Simulation summary

* MoNiB2 (P21/m), (010) surface, 4.5 Å film: PBEsol electronic DOS in a window of about ±0.2 eV centered on the Fermi energy 0.729 states/eV per atom
* Y3FeAg (P21/m), (010) surface, 5.7 Å film: vdW-DF2 electronic DOS in a window of about ±0.2 eV centered on the Fermi energy 0.923 states/eV per atom
* Sc3Ni2Ga (P4/mmm): r2SCAN+rVV10 electronic DOS in a window of about ±0.2 eV centered on the Fermi energy 0.605 states/eV per atom
* Ti<sub>7</sub>Ni<sub>6</sub> (R-3m), (10-11) face, 4.1 Å slab: PBEsol electronic DOS in a window of about ±0.2 eV centered on the Fermi energy 1.646 states/eV per atom
* NbNi<sub>4</sub>Al<sub>5</sub> (P4/mmm), (101) face, 8.4 Å slab: r2SCAN electronic DOS in a window of about ±0.2 eV centered on the Fermi energy 0.556 states/eV per atom
* Ni<sub>2</sub>CuAl (I-4m2): MGGAC electronic DOS in a window of about ±0.2 eV centered on the Fermi energy 0.474 states/eV per atom, Fermi velocity averaged over the Fermi surface 5.177 10⁵ m/s
* CrMo<sub>2</sub>CN<sub>2</sub> (P-6m2), (11-20) face, 7.0 Å slab: BLYP electronic DOS in a window of about ±0.2 eV centered on the Fermi energy 0.495 states/eV per atom
* TiPt<sub>2</sub> (Immm), (010) face, 9.4 Å slab: r2SCAN electronic DOS in a window of about ±0.2 eV centered on the Fermi energy 0.895 states/eV per atom
* Mg<sub>4</sub>LaIr<sub>2</sub> (P4<sub>2</sub>/mnm), (100) face, 4.2 Å slab: PBEsol electronic DOS in a window of about ±0.2 eV centered on the Fermi energy 0.604 states/eV per atom
* Ir<sub>8</sub>Co (I4/mmm): LDA electronic DOS in a window of about ±0.2 eV centered on the Fermi energy 1.027 states/eV per atom
* TmSb (Fm-3m): PBEsol+U+SOC electronic DOS in a window of about ±0.2 eV centered on the Fermi energy 1.507 states/eV per atom, largest single-site spin moment (m<sub>max</sub>) 1.668 Bohr magnetons, maximum magnitude of the site-projected orbital moment 2.838 Bohr magnetons
* EuZn2Sn2 (P4/nmm): r2SCAN electronic DOS in a window of about ±0.2 eV centered on the Fermi energy 0.243 states/eV per atom, spin polarization P close to the Fermi level 12.30 %, largest single-site spin moment (m<sub>max</sub>) 6.955 Bohr magnetons